DFT results

Compound & Space group & Method & Result \\
\hline
Ag2IrO4 & C2/m & r2SCAN meta-GGA & d(log moment)/d(log volume) 1.42; B 105 GPa \\
C16H14F3N3O3 & P-1 & r2SCAN+rVV10 & NN H–O separation 0.99 Å; NN C–H separation 1.08 Å; NN C–O separation 1.22 Å; NN C–F separation 1.34 Å; NN C–N separation 1.36 Å; closest C–C contact distance 1.38 Å \\